[HSE06 on r²SCAN geometries] a-In–Ga–Zn–O with cation ratio In:Ga:Zn = 2:1:2, In atom (bonded to 5 O; 3.06 Å from the defect) at an O vacancy (charge +2; the missing O was bonded to 2 In and 1 Zn; nearest metals In at 2.3 Å, In at 2.4 Å, Zn at 2.8 Å, In at 2.8 Å and In at 3.1 Å) (remark: such values missed their lab check, which had only other elements; a learned potential made the glass): C_Q(¹¹⁵In) = -245 MHz
[HSE06 on r²SCAN geometries] a-In–Ga–Zn–O with cation ratio In:Ga:Zn = 1:1:2, In atom (bonded to 5 O; 2.72 Å from the defect) at interstitial H (charge +1; as a hydroxyl; nearest metals Zn at 2.3 Å, In at 2.5 Å, Zn at 2.6 Å, In at 2.7 Å and Zn at 3.2 Å) (remark: such values missed their lab check, which had only other elements; a learned potential made the glass): C_Q(¹¹⁵In) = 206 MHz
[HSE06 on r²SCAN geometries] low-density amorphous InGaZnO4 (5.24 g/cm³), In atom (bonded to 4 O; 2.85 Å from the defect) at interstitial H (charge -1; as a hydroxyl; nearest metals Zn at 2.5 Å, In at 2.7 Å, In at 2.9 Å, Zn at 3.0 Å and In at 3.4 Å) (remark: such values missed their lab check, which had only other elements; a learned potential made the glass; the structure isn't a minimum in HSE06; it may ionize in a larger cell; metals trap two of the electrons, and in HSE06 such forms are almost never as stable as charge +1; the sign means little, as η is near 1): C_Q(¹¹⁵In) = -224 MHz
[HSE06 on r²SCAN geometries] amorphous In-Ga oxide (In:Ga = 3:1), In atom (bonded to 5 O; to 6 O without the defect; 2.22 Å from the defect) at an O vacancy (charge +2; the missing O was bonded to 4 In; nearest metals In at 2.0 Å, In at 2.2 Å, In at 2.3 Å, In at 3.0 Å and Ga at 3.2 Å) (remark: such values missed their lab check, which had only other elements; a learned potential made the glass): C_Q(¹¹⁵In) = -146 MHz
[HSE06 on r²SCAN geometries] a-In–Ga–Zn–O with cation ratio In:Ga:Zn = 2:2:1, In atom (bonded to 6 O at 2.11 to 2.35 Å), quenched, defect-free, sample ID 3 (remark: such values missed their lab check, which had only other elements; a learned potential made the glass): C_Q(¹¹⁵In) = 185 MHz
[DFT-r2SCAN] a-In–Ga–Zn–O with cation ratio In:Ga:Zn = 2:1:1, In atom (bonded to 5 O; 3.60 Å from the defect) at an O vacancy holding two H (charge +2; as one H on metal and a hydroxyl; the missing O was bonded to 4 In; nearest metals In at 2.0 Å, In at 2.3 Å, In at 2.4 Å, In at 2.7 Å and In at 3.6 Å) (remark: such values missed their lab check, which had only other elements; a learned potential made the glass): C_Q(¹¹⁵In) = 177 MHz, quadrupole asymmetry parameter η = 0.63
[HSE06 on r²SCAN geometries] non-crystalline In-Zn oxide of metal composition In:Zn = 1:1, In atom (bonded to 6 O at 2.13 to 2.26 Å), quenched, defect-free, sample ID 2 (remark: such values missed their lab check, which had only other elements; a learned potential made the glass): C_Q(¹¹⁵In) = -158 MHz
[LAK on r²SCAN geometries] amorphous In-Ga-Zn oxide (In:Ga:Zn = 10:1:1), In atom (bonded to 5 O; to 6 O without the defect; 2.33 Å from the defect) at an O vacancy holding one H (charge +1; as H on metal; the missing O was bonded to 4 In; nearest metals In at 2.1 Å, In at 2.2 Å, In at 2.3 Å, In at 2.6 Å and In at 3.5 Å) (remark: such values missed their lab check, which had only other elements; a learned potential made the glass): C_Q(¹¹⁵In) = -191 MHz
[DFT-r2SCAN] a-In–Ga–Zn–O with cation ratio In:Ga:Zn = 4:2:3, In atom (bonded to 5 O and 1 H; to 5 O without the defect; 1.87 Å from the defect) at an O vacancy holding one H (charge -1; as H on metal; the missing O was bonded to 2 In and 1 Ga; nearest metals In at 1.9 Å, In at 2.1 Å, Ga at 2.9 Å, In at 3.1 Å and Ga at 3.2 Å) (remark: such values missed their lab check, which had only other elements; a learned potential made the glass; it may ionize in a larger cell; metals trap two of the electrons, and in HSE06 such forms are almost never as stable as charge +1; includes a lasting rearrangement of the glass): C_Q(¹¹⁵In) = 69 MHz, quadrupole asymmetry parameter η = 0.43
[HSE06 on r²SCAN geometries] a-In–Ga–Zn–O with cation ratio In:Ga:Zn = 2:1:3, In atom (bonded to 6 O; 3.89 Å from the defect) at an O vacancy holding two H (charge 0; as two H on metals; the missing O was bonded to 1 In, 1 Ga and 2 Zn; nearest metals Ga at 1.9 Å, Zn at 2.1 Å, Zn at 2.1 Å, In at 2.4 Å and Zn at 3.3 Å) (remark: such values missed their lab check, which had only other elements; a learned potential made the glass): C_Q(¹¹⁵In) = -283 MHz
[LAK on r²SCAN geometries] a-In–Ga–Zn–O with cation ratio In:Ga:Zn = 3:1:2, In atom (bonded to 6 O; 3.79 Å from the defect) at an O vacancy holding one H (charge +1; as H on metal; the missing O was bonded to 1 In, 1 Ga and 2 Zn; nearest metals Zn at 2.0 Å, Zn at 2.0 Å, In at 2.5 Å, Ga at 2.9 Å and Ga at 3.2 Å) (remark: such values missed their lab check, which had only other elements; a learned potential made the glass; the sign means little, as η is near 1): C_Q(¹¹⁵In) = -295 MHz
[DFT-r2SCAN] non-crystalline In-Ga oxide of metal composition In:Ga = 1:1, In atom (bonded to 6 O at 2.07 to 2.27 Å), quenched, defect-free, sample ID 2 (remark: such values missed their lab check, which had only other elements; a learned potential made the glass): C_Q(¹¹⁵In) = -196 MHz, quadrupole asymmetry parameter η = 0.62
[r²SCAN with semicore states] a-In–Ga–Zn–O with cation ratio In:Ga:Zn = 5:1:6, In atom (bonded to 5 O at 2.06 to 2.38 Å), quenched, defect-free, sample ID 2 (remark: such values missed their lab check, which had only other elements; a learned potential made the glass): C_Q(¹¹⁵In) = -330 MHz
[LAK on r²SCAN geometries] a-In–Ga–Zn–O with cation ratio In:Ga:Zn = 3:1:1, In atom (bonded to 5 O at 2.06 to 2.19 Å), quenched, defect-free, sample ID 1 (remark: such values missed their lab check, which had only other elements; a learned potential made the glass; the sign means little, as η is near 1): C_Q(¹¹⁵In) = -101 MHz
[LAK on r²SCAN geometries] amorphous In2O3, In atom (bonded to 5 O; 2.80 Å from the defect) at interstitial H (charge -1; as H on metal; nearest metals In at 1.9 Å, In at 2.0 Å, In at 2.8 Å, In at 2.8 Å and In at 3.1 Å) (remark: such values missed their lab check, which had only other elements; a learned potential made the glass; usually not the lowest form at this charge; includes a lasting rearrangement of the glass): C_Q(¹¹⁵In) = 334 MHz
[DFT-r2SCAN] a-In–Ga–Zn–O with cation ratio In:Ga:Zn = 5:1:3, In atom (bonded to 6 O; 3.61 Å from the defect) at an O vacancy (charge +2; the missing O was bonded to 3 In and 1 Zn; nearest metals Zn at 2.1 Å, In at 2.5 Å, In at 2.8 Å, In at 2.9 Å and Zn at 3.2 Å) (remark: such values missed their lab check, which had only other elements; a learned potential made the glass; includes a lasting rearrangement of the glass): C_Q(¹¹⁵In) = -309 MHz, quadrupole asymmetry parameter η = 0.55
[LAK on r²SCAN geometries] amorphous In-Ga-Zn oxide (In:Ga:Zn = 1:2:1), In atom (bonded to 6 O; 3.00 Å from the defect) at interstitial H (charge +1; as a hydroxyl; nearest metals Ga at 2.4 Å, In at 2.6 Å, In at 2.7 Å, In at 2.9 Å and In at 3.0 Å) (remark: such values missed their lab check, which had only other elements; a learned potential made the glass): C_Q(¹¹⁵In) = -278 MHz
[HSE06 on r²SCAN geometries] amorphous In-Zn oxide (In:Zn = 1:3), In atom (bonded to 6 O at 2.08 to 2.41 Å), defect-free, quenched sample 4 (remark: such values missed their lab check, which had only other elements; a learned potential made the glass): C_Q(¹¹⁵In) = 117 MHz